Calculated properties

DFT-r2SCAN predicts that Ba3Pd2In [#14] has an average Bader volume of Ba of 33.4 Å3, an average Bader volume of Pd of 37.0 Å3 and an average Bader volume of In of 38.5 Å3.
DFT-r2SCAN gives BaMgGaGe2 [I-4m2] an average Bader volume of Ba of 27.1 Å3, an average Bader volume of Mg of 6.9 Å3, an average Bader volume of Ga of 22.9 Å3 and an average Bader volume of Ge of 31.3 Å3.
DFT-r2SCAN predicts that MnCu2Zn6 [#12] has an average Bader volume of Mn of 12.2 Å3, an average Bader volume of Cu of 13.4 Å3 and an average Bader volume of Zn of 13.5 Å3.
DFT-r2SCAN gives nitratine (nitrate of soda) [#167] an average Bader volume of Na of 8.4 Å3, an average Bader volume of N of 5.8 Å3 and an average Bader volume of O of 15.6 Å3.
r2SCAN+rVV10 predicts that KLaSe4 [#125] has an average Bader volume of K of 21.5 Å3, an average Bader volume of La of 21.4 Å3 and an average Bader volume of Se of 31.9 Å3.
DFT-r2SCAN gives SrCa10Mg2 [#69] an average Bader volume of Sr of 31.7 Å3, an average Bader volume of Ca of 33.4 Å3 and an average Bader volume of Mg of 66.0 Å3.
r2SCAN+rVV10 gives La3AsTe2 [#12] an average Bader volume of La of 24.2 Å3, an average Bader volume of As of 36.1 Å3 and an average Bader volume of Te of 42.5 Å3.
DFT-r2SCAN predicts that Li5BrCl4 [C2/m] has an average Bader volume of Li of 3.7 Å3, an average Bader volume of Br of 34.5 Å3 and an average Bader volume of Cl of 30.5 Å3.
r2SCAN+U gives SrPb2NpO6 [#146] an average Bader volume of Sr of 16.6 Å3, an average Bader volume of Pb of 22.8 Å3, an average Bader volume of Np of 14.2 Å3 and an average Bader volume of O of 15.1 Å3.
DFT-r2SCAN predicts that Rb2LiAgF6 [#225] has an average Bader volume of Rb of 22.4 Å3, an average Bader volume of Li of 3.2 Å3, an average Bader volume of Ag of 12.1 Å3 and an average Bader volume of F of 14.1 Å3.
r2SCAN+U predicts that Ba2Tb2Mn4O11 [#72] has an average Bader volume of Ba of 21.2 Å3, an average Bader volume of Tb of 13.5 Å3, an average Bader volume of Mn of 8.3 Å3 and an average Bader volume of O of 12.2 Å3.
DFT-r2SCAN gives Ca3RhGe3 [#63] an average Bader volume of Ca of 14.4 Å3, an average Bader volume of Rh of 26.8 Å3 and an average Bader volume of Ge of 27.9 Å3.
DFT-r2SCAN gives SrPd(PO4)2 [#147] an average Bader volume of Sr of 17.2 Å3, an average Bader volume of Pd of 10.6 Å3, an average Bader volume of P of 2.9 Å3 and an average Bader volume of O of 13.9 Å3.
r2SCAN+rVV10 predicts that C13H14N2O4S2 [#4] has an average Bader volume of C of 10.8 Å3, an average Bader volume of H of 5.5 Å3, an average Bader volume of O of 18.1 Å3, an average Bader volume of N of 16.4 Å3 and an average Bader volume of S of 5.6 Å3.
r2SCAN+rVV10 gives (C6H10O4N2)Cl2 [#2] an average Bader volume of C of 7.8 Å3, an average Bader volume of H of 2.3 Å3, an average Bader volume of O of 16.1 Å3, an average Bader volume of N of 12.5 Å3 and an average Bader volume of Cl of 32.3 Å3.
DFT-r2SCAN gives LaYNiCu [F-43m] an average Bader volume of La of 22.5 Å3, an average Bader volume of Y of 17.0 Å3, an average Bader volume of Ni of 24.1 Å3 and an average Bader volume of Cu of 22.8 Å3.
DFT-r2SCAN gives Ca2Zn3In5 [#72] an average Bader volume of Ca of 16.0 Å3, an average Bader volume of Zn of 21.2 Å3 and an average Bader volume of In of 27.8 Å3.
r2SCAN+rVV10 predicts that KAg2ReBr8 [#2] has an average Bader volume of K of 22.9 Å3, an average Bader volume of Ag of 20.4 Å3, an average Bader volume of Re of 14.7 Å3 and an average Bader volume of Br of 33.0 Å3.
DFT-r2SCAN gives Mg16VAl12 [#160] an average Bader volume of Mg of 8.0 Å3, an average Bader volume of V of 20.8 Å3 and an average Bader volume of Al of 34.6 Å3.
DFT-r2SCAN predicts that scheelite-type lutetium vanadate [#88] has an average Bader volume of Lu of 11.4 Å3, an average Bader volume of V of 6.8 Å3 and an average Bader volume of O of 12.4 Å3.
DFT-r2SCAN predicts that M-fergusonite dysprosium orthotantalate has an average Bader volume of Dy of 12.7 Å3, an average Bader volume of Ta of 9.5 Å3 and an average Bader volume of O of 12.8 Å3.
DFT-r2SCAN gives LaAlS3 [#14] an average Bader volume of La of 20.6 Å3, an average Bader volume of Al of 5.3 Å3 and an average Bader volume of S of 30.5 Å3.
DFT-r2SCAN predicts that Mo2O3(PO4)2 [#62] has an average Bader volume of Mo of 8.8 Å3, an average Bader volume of P of 2.7 Å3 and an average Bader volume of O of 15.9 Å3.
DFT-r2SCAN predicts that AcMgON [#29] has an average Bader volume of Mg of 5.2 Å3, an average Bader volume of Ac of 23.8 Å3, an average Bader volume of O of 17.9 Å3 and an average Bader volume of N of 19.6 Å3.
DFT-r2SCAN gives La2ZnGa [Fm-3m] an average Bader volume of La of 25.3 Å3, an average Bader volume of Zn of 25.9 Å3 and an average Bader volume of Ga of 30.4 Å3.
r2SCAN+rVV10 predicts that AgC4NH3I [#2] has an average Bader volume of Ag of 21.7 Å3, an average Bader volume of C of 10.0 Å3, an average Bader volume of N of 13.7 Å3, an average Bader volume of H of 6.5 Å3 and an average Bader volume of I of 45.3 Å3.
r2SCAN+rVV10 predicts that C4H9N4Sb [#2] has an average Bader volume of Sb of 26.0 Å3, an average Bader volume of C of 8.6 Å3, an average Bader volume of N of 14.3 Å3 and an average Bader volume of H of 7.0 Å3.
DFT-r2SCAN gives Ba3Sr9Al4O16F4 [#89] an average Bader volume of Ba of 22.6 Å3, an average Bader volume of Sr of 15.7 Å3, an average Bader volume of Al of 3.6 Å3, an average Bader volume of O of 15.8 Å3 and an average Bader volume of F of 12.8 Å3.
DFT-r2SCAN predicts that platinum monoboride [#2] has an average Bader volume of Pt of 16.8 Å3 and an average Bader volume of B of 6.7 Å3.
DFT-r2SCAN gives LaScIr [P4/nmm] an average Bader volume of La of 24.7 Å3, an average Bader volume of Sc of 11.7 Å3 and an average Bader volume of Ir of 35.2 Å3.
r2SCAN+U predicts that V6O11F [P1] has an average Bader volume of V of 7.1 Å3, an average Bader volume of O of 11.6 Å3 and an average Bader volume of F of 11.0 Å3.
DFT-r2SCAN predicts that ordered Mg0.8Zn0.2Au [#123] has an average Bader volume of Mg of 5.6 Å3, an average Bader volume of Au of 27.3 Å3 and an average Bader volume of Zn of 12.0 Å3.